| crystal | case | method | remark | result |
|---|---|---|---|---|
| amorphous phase of InGaZnO4 (270 K/ps quench) | O atom (bonded to 1 In and 3 Zn at 1.94 to 2.22 Å), melt-quench model no. 5, without defects | r2SCAN with semicore states | such values missed their lab check; a learned potential made the glass; the sign means little, as η is near 1 | ¹⁷O quadrupolar coupling constant C_Q -1.54 MHz |
| amorphous 2:3:1 indium-gallium-zinc oxide | O atom (bonded to 1 In and 2 Ga; 3.67 Å from the defect) at interstitial H (charge -1; as a hydroxyl; nearest metals Ga at 2.3 Å, Ga at 2.4 Å, Ga at 2.5 Å, In at 2.5 Å and In at 2.8 Å) | HSE06 on r2SCAN geometries | such values missed their lab check; a learned potential made the glass; it may ionize in a larger cell; metals trap two of the electrons, and in HSE06 such forms are almost never as stable as charge +1 | ¹⁷O quadrupolar coupling constant C_Q 5.76 MHz |
| amorphous 2:2:1 indium-gallium-zinc oxide | O atom (bonded to 2 Ga and 1 Zn; 3.63 Å from the defect) at interstitial H (charge -1; as H on metal; nearest metals Ga at 1.6 Å, Ga at 2.4 Å, Zn at 2.5 Å, Zn at 3.0 Å and In at 3.5 Å) | LAK on r2SCAN geometries | such values missed their lab check; a learned potential made the glass; usually not the lowest form at this charge; includes a lasting rearrangement of the glass | ¹⁷O quadrupolar coupling constant C_Q 4.65 MHz |
| amorphous 1:3:2 indium-gallium-zinc oxide | O atom (bonded to 2 Ga and 2 Zn; 3.20 Å from the defect) at an O vacancy holding one H (charge +1; as H on metal; the missing O was bonded to 3 Ga and 1 Zn; nearest metals Ga at 1.8 Å, Ga at 2.2 Å, Ga at 2.3 Å, Zn at 2.3 Å and Ga at 2.9 Å) | LAK on r2SCAN geometries | such values missed their lab check; a learned potential made the glass | ¹⁷O quadrupolar coupling constant C_Q -1.96 MHz |
| amorphous 2:1:1 indium-gallium-zinc oxide | O atom (bonded to 3 In and 1 Ga; to 2 In and 1 Ga without the defect; 2.69 Å from the defect) at an O vacancy holding two H (charge 0; as two H on metals; the missing O was bonded to 4 In; nearest metals In at 1.9 Å, In at 2.4 Å, In at 2.6 Å, In at 3.5 Å and In at 3.6 Å) | r²SCAN | such values missed their lab check; a learned potential made the glass; includes a lasting rearrangement of the glass; the sign means little, as η is near 1 | ¹⁷O quadrupolar coupling constant C_Q 1.79 MHz; electric field gradient asymmetry parameter 0.99 |